Simulation summary

r2SCAN+rVV10 gives GaMe3 adsorbed on AlN(0001), with three F for every four top Al atoms (molecular adsorption, coverage 1.00 nm⁻²) (remark: the slab has an unscreened polarization field; at best metastable, as a reacted form is lower in r2SCAN+rVV10; a bond of the surface opens) a total Bader charge summed over the adsorbate atoms, net of nuclear charge of 0.08 e and a vacuum level shift upon adsorption of 0.11 eV.
ωB97M-V/SMD//B3LYP-D4 with no outer waters and a literature proton hydration energy gives the aqueous equilibrium [Zr(OH)4(H2O)2] + H3P2O7⁻ + H⁺ ⇌ [Zr(P2O7)(H2O)6] (ligand, in any protonation state: pyrophosphate) (remark: not checked against measurements, and ωB97M-V/SMD's mean absolute error on binding constants is 9.3 log units) a log K at 25 °C of 15.1 and a ΔrG° at 25 °C of -86.2 kJ mol⁻¹.
r2SCAN meta-GGA predicts that an additional rhodium atom in the amorphous GeS2 matrix (q = +1, ensemble mean over amorphous models, lowest-energy site in each) (remark: a learned potential made the glass; the guest binds to a flaw of the glass in some cells) has an atoms-in-molecules (AIM) charge on Rh of 0.17 e and a total spin moment of the cell of 0.0 μ_B.
HISS predicts that F on O's site in amorphous In-Ga-Zn oxide (In:Ga:Zn = 2:1:1) (at an O site originally bonded to Zn at 1.98 Å, In at 2.07 Å, In at 2.15 Å, In at 2.28 Å) (remark: a learned potential made the glass; not checked against measurements; one site in one model) has a Fermi level, counted upwards from the conduction band minimum, at which the ion takes two electrons and parts into a neutral O vacancy and a distant ion (charge +1) of 0.27 eV.
PBEsol on r2SCAN geometries gives an additional molybdenum atom in the amorphous Al2SiO5 matrix (q = +1, midgap Fermi level, mean over the most stable site in each supercell) (remark: not checked against measurements; a learned potential made the glass) a solution energy relative to bulk Mo of 4.01 eV and an incorporation energy relative to an isolated Mo atom of -3.10 eV.
rev-vdW-DF2 predicts that the band of the skeletal bend at N bonded to two C and Si (mixed with the motion of the slab's own bonds; skeletal bend at Si bonded to N and three Si; the lower in wavenumber of 2 such; one mode per cell) at the reacting site after the step Hf(NEtMe)4 → Hf(NEtMe)3* + NEtMe* on bare Si(100), with buckled dimers (p(2×2)) (1.2 nm² cell) (remark: not checked against measurements; the product may have lower forms; less sure, as it couples to atoms that were held) has an infrared intensity I⊥ (per cell, field perpendicular to the surface plane) of 0.4 km/mol.
collision-limit rate theory on ωB97M-V//ωB97X-D3(BJ) predicts that the protonolysis reaction GaF3 + (CH3)2NNH2 → Ga(CH3N(CH3)NH)F2 + HF in the gas phase (remark: this method missed its lab check on rates; no saddle was found, and the real rate may be far lower; the pair may be trapped as a complex) has an upper bound on log10(reaction probability per collision) at 100 °C (high-pressure limit) of -4.4, an upper bound on log10(reaction probability per collision) at 200 °C (high-pressure limit) of -3.8, an upper bound on log10(reaction probability per collision) at 300 °C (high-pressure limit) of -3.3 and an upper bound on log10(reaction probability per collision) at 400 °C (high-pressure limit) of -3.0.
r2SCAN ΔSCF on HSE06 geometries gives a Ga atom (bonded to 1 H at 1.83 Å and 4 N at 1.97 to 2.03 Å; bonded to the added H; 6.1 Å into the GaN from the interface at the Ga face (0001) of GaN) at interstitial H (charge -1; 5.5 Å into the GaN from the interface at the Ga face (0001) of GaN) in a stack of epitaxial Al0.25Ga0.75N constrained to the in-plane lattice of its GaN(0001) substrate (remark: atoms' shifts narrowly missed their lab check; one small model of the interface; the alloy is an ordered stand-in) a Ga 2p core-level shift relative to the same atom in the defect-free structure of -0.70 eV.
detailed balance with unit sticking on r2SCAN+rVV10//rev-vdW-DF2 predicts that AlClI2 on the Al/Cu-terminated (101) facet of the θ phase of CuAl2 (remark: the same calculation in rev-vdW-DF2 missed its lab check on binding energies; some starts fell apart, so it may be short-lived) has a log10 of the desorption rate constant in s⁻¹ at 200 °C of -4.7, a log10 of the desorption rate constant in s⁻¹ at 300 °C of -1.0 and a log10 of the desorption rate constant in s⁻¹ at 400 °C of 1.6.
r2SCAN with half a core hole gives an O atom (neighbours Zn at 1.83 Å (which has 3 O), Zn at 1.97 Å (5 O), In at 2.04 Å (4 O); 2.59 Å from the defect) at an O vacancy (charge +2; the missing O was bonded to 1 In and 3 Zn; nearest metals Zn at 1.9 Å, Zn at 2.3 Å, Zn at 2.4 Å, In at 2.5 Å and In at 3.3 Å) in amorphous In-Zn oxide (In:Zn = 2:1) (1 eV broadening, energy scale calibrated to ZnO's measured peak) (remark: such values missed their lab check; a learned potential made the glass) a X-ray absorption onset E_onset at the O K edge (0.25 Mb criterion) of 531.25 eV, an intensity-weighted mean energy of the O K-edge absorption (528–548 eV) of 538.52 eV, a X-ray absorption peak energy Ep (O K edge, 1st of 4 peaks) of 533.1 eV, an energy of the 2nd of 4 peaks in the O K-edge XANES of 536.1 eV, an O K-edge absorption peak energy (3rd of 4 peaks) of 541.6 eV and a photon energy of the 4th of 4 absorption maxima at the oxygen K edge of 544.7 eV.
DFT (PBEsol) predicts that diffusion of the interstitial C along the Σ11 (113)[1-10] symmetric tilt grain boundary in L12 Al3Sc (remark: not checked against measurements) has a defect segregation energy with respect to bulk Al3Sc (negative = bound) of -0.41 eV.
r2SCAN+rVV10 gives the reaction Si-C + CH3OH → Si-OCH3 + H-C of one molecule with one Si-C bond in amorphous organosilicate dielectric (SiCOH) with a CH2 bridge fraction of 0.25 (model composition Si32C16O48H32) (before the molecule arrives at one representative 1.88 Å Si–C bond, attacked Si coordinated by 2 O and 2 C, leaving C by 2 H and 2 Si at 107°, 108° and 118° to that bond) (remark: the glass is a bond-switching model) an atoms-in-molecules (AIM) charge on the Si undergoing attack of 3.03 e and a Bader charge on the leaving C atom of -1.46 e.
r2SCAN meta-GGA predicts that the C_S-C_S associate in 2H-MoS2 (2H polytype, at the measured lattice, charge 0, D3h symmetry, local vibrational mode: the 2nd highest of 5, shared by the defect's C and C, 2-fold degenerate) has a ¹²C→¹³C isotope shift of the harmonic frequency with both defect C atoms substituted of -24.7 1/cm.
DD-PBE0 on HSE06 geometries gives W_Hf in ordered Hf0.5Zr0.5O2 [No. 7] (polar orthorhombic phase, Hf and Zr in alternate (001) planes, charge 0, spin 1, about C1 symmetry, nucleus: W with 7 O at 2.03 to 2.26 Å, part of the defect and with the most spin) (remark: transition-metal guests' couplings missed their lab check; the orbital term is left out, and may be large; the isotropic part lacks core polarization) a dipolar hyperfine constant T(¹⁸³W) (A∥ = A_iso + 2T) of 9.05 MHz.
TASK predicts that an arsenic dangling bond with three Ga neighbours plus an added H atom, near the interface of a HfO2 on GaAs(110) stack (d = 1.1 Å from interface 2 into GaAs, lower GaAs(110)/HfO2 interface) (remark: one site in one model; a metastable level in HSE06; a lower structure may be missing; the passivant doesn't stay bonded at the defect; the defect moves or rebonds away from this site; its depth differs with its charge; the same calculation in HSE06 missed its lab check) has a 0/-1 trap level above the GaAs valence band edge of 1.52 eV.
BEEF-vdW on rev-vdW-DF2 geometries gives an ordered monolayer of the carboxylic acid C12H22O2 (R-COOH → RCOO* + ½ H2, R = undec-10-enyl) on bare NiAl(110) surface (Γ = 4.33 molecules nm⁻², 1/cell) (remark: this kind of calculation missed its lab check; such changes were mostly too negative) a ΔΦ of -1.40 eV.
r2SCAN meta-GGA predicts that (0001) cleavage of Re [No. 194] (remark: this method missed its lab check; in r2SCAN the structure is unstable, or nearly so, even before it's strained; may depend on the slab's thickness; leaves out plastic flow and lattice trapping) has a Griffith critical stress intensity factor K_Ic of 1.76 MPa m^0.5.
optB88-vdW//rev-vdW-DF2 predicts that the reaction Ir(acac)(CO)2* → Ir(CO)2* + acac* on Ir(211) precovered with 2.2 Si per nm² (1.82 nm² cell, acac: acetylacetonate) (remark: the same calculation in rev-vdW-DF2 missed its lab check on clean surfaces' barriers; the saddle has no imaginary mode on a rigid slab; it binds differently on the clean surface) has an ETS(covered) − ETS(clean), both relative to the gas phase of 1.61 eV.
ωB97X-D3(BJ) predicts that the first-order saddle point on the gas-phase protolysis pathway from AlH(CH3)2 + CH3CH2OH to Al(CH3CH2O)(CH3)2 + H2 (singlet-state reaction) has a forming-bond distance r(H–H) of 1.06 Å and a Mayer bond order of the forming H-H bond of 0.43.
B2GP-PLYP-D3(BJ)//ωB97X-D3(BJ) gives gaseous Pd(OH)(hfac)⁺ (doublet, cation of: (hexafluoroacetylacetonato)(hydroxo)palladium) a quartet-state electronic energy with respect to the doublet state of 0.53 eV.
HSE06 hybrid DFT predicts that the W_Hf-Sn_Hf associate in monoclinic HfO2 [No. 14] (charge -1, spin 1/2, about C1 symmetry, nucleus: O with 3 Hf at 2.09 to 2.20 Å and 1 Sn at 2.39 Å, 4.11 Å from the atom with the most spin) (remark: this charge is never the stable one; may be spin-contaminated) has a spin-up minus spin-down p occupation in the atom's PAW sphere of -0.026 electrons.
RPBE on rescaled PBEsol geometries gives a free-standing 0.79 nm thick (0001) film of Co [P63/mmc] (4 atomic layers, with 9.6 O atoms/nm² adsorbed in an ordered layer on the top face) (remark: not checked against measurements) a [E(slab + n O) − E(slab) − (n/2) E(O2)]/n without ZPE of -1.95 eV.
r2SCAN+rVV10 predicts that a surface W atom (bonded to H and 10 W, and to Si of the adsorbate; level with the adsorbate-free surface's top heavy atom; one of 2 alike) beside intact adsorbed SiH2I2 on bare W(110) slab (adsorbed at an areal density of 0.88/nm²) (remark: at best metastable, as a reacted form is lower) has a W–H bond length of 1.85 Å, a min. W-W bond distance of 2.68 Å, a d_max(W–W) of 3.27 Å and a tungsten–silicon bond distance to the adsorbate of 2.47 Å.
HISS predicts that Sr_La in hexagonal La2O3 (net magnetization 2 μB (q = +1), 1 μB (q = 0)) (remark: the same atoms are lower as another defect) has a ΔQ (+1/0) of 3.85 amu^½ Å and a ΔR_max between charge states +1 and 0 of 0.14 Å.
HSE06+D3(BJ)//r2SCAN+rVV10 gives a 2-atom Mg cluster on bare MgO(100) (lowest form found, unreacted with the surface) (remark: the same calculation in r2SCAN+rVV10 missed its lab check) an island binding energy per atom with respect to well-separated adatoms (> 0 if bound) of 0.02 eV, a detachment energy of one atom to an isolated adatom of 0.04 eV and a mean adsorption energy per atom relative to free atoms (positive = exothermic) of 0.65 eV.
HSE06 on r2SCAN geometries gives an In atom (bonded to 5 O; 3.92 Å from the defect) at interstitial H (charge -1; as H on metal; nearest metals In at 1.8 Å, In at 1.9 Å, Zn at 2.8 Å, Ga at 2.9 Å and Zn at 3.2 Å) in amorphous indium gallium zinc oxide with an atomic ratio of In:Ga:Zn = 5:1:3 (remark: such values missed their lab check, which had only other elements; a learned potential made the glass; usually not the lowest form at this charge; the sign means little, as η is near 1) a ¹¹⁵In NMR quadrupolar coupling parameter C_Q of -267 MHz.
HSE06 ΔSCF on r2SCAN geometries gives the H_i-Ta_W associate in 2H-WSe2 (2H polytype, at the measured lattice, charge 0, atom: W with 1 H at 1.89 Å and 6 Se at 2.52 to 2.56 Å, 1.9 Å from the defect) (remark: such values missed their lab check, which had only other elements) a W 4f core-level shift (CLS) referenced to the ideal bulk crystal of 0.33 eV.
RPBE//rev-vdW-DF2 gives Cu(CH3C(O)CHC(CH2)O)(acac) adsorbed on Al/Cu-terminated η2-CuAl(001) (axes b < c < a) (acac: acetylacetonate) (remark: the same calculation in rev-vdW-DF2 missed its lab check) a formation energy relative to Cu(s), CH4(g), H2O(g) and H2(g) of 10.88 eV.
HSE06 on r2SCAN geometries gives an O atom (bonded to 1 In and 2 Ga at 1.84 to 2.05 Å) in amorphous InGaO_x (In/Ga = 1/1) (pristine structure from quench run 8) (remark: such values missed their lab check; a learned potential made the glass) a C_Q(¹⁷O) of 5.56 MHz.
r2SCAN meta-GGA predicts that a Zn atom (bonded to 4 O; 2.93 Å from the defect) at interstitial H (charge +1; as a hydroxyl; nearest metals Zn at 2.2 Å, Ga at 2.5 Å, Zn at 2.5 Å, Zn at 2.9 Å and Ga at 3.0 Å) in amorphous GaZnO_x (Ga/Zn = 1/2) (remark: such values missed their lab check; a learned potential made the glass; the sign means little, as η is near 1) has a ⁶⁷Zn quadrupolar coupling constant C_Q of -23.9 MHz and an asymmetry ηQ of the quadrupole coupling tensor of 0.99.
r2SCAN on r2SCAN+rVV10 geometries predicts that an N atom (bonded to 2 H and N, and to Zr of the surface) of intact adsorbed N2H4 on hydroxylated monoclinic ZrO2(-111), with 4.5 bridging OH per nm² (coverage 0.75 per nm²) has an initial-state Bader charge of N (no core hole) of -0.87 e, a Bader charge on N in the core-hole state, including the charge of the hole of -1.00 e and an increase in the adsorbate's Bader electron population with the core hole (an overestimate of the charge transfer) of 0.17.
PBEsol on r2SCAN+rVV10 geometries gives (La, Sc) co-substituted perovskite CaTiO3 (1 La on Ca sites and 1 Sc on Ti sites per 8 formula units) (stress-free P1 structure, one SQS configuration, axes of the pseudocubic cell with a ≤ b ≤ c) (remark: not checked against measurements) a mean Born effective charge Z*aa of Ca of 2.44 e, a mean Born charge of calcium in the b direction of 2.46 e, a ⟨Z*cc⟩ of Ca of 2.50 e, a mean Born effective charge Z*aa of La of 4.01 e, a mean Born charge of lanthanum in the b direction of 4.36 e and a ⟨Z*cc⟩ of La of 3.92 e.